DFT results

an O vacancy near the interface of amorphous Al2O3 on β-Ga2O3(-201), 5.4 Å into the amorphous Al2O3 from interface 2, at a site bonded to 3 Al by HSE (remark: one site in one model; a metastable level; not converged with the cell's size; this method missed its lab check) -> (+1/0) CTL referenced to the VBM of β-Ga2O3 3.81 eV, transition level below conduction band of β-Ga2O3 (+1/0) 0.39 eV, ε(+1/0) − E_VBM, a-Al2O3 3.09 eV, E_CBM(a-Al2O3) − ε(+1/0) 2.35 eV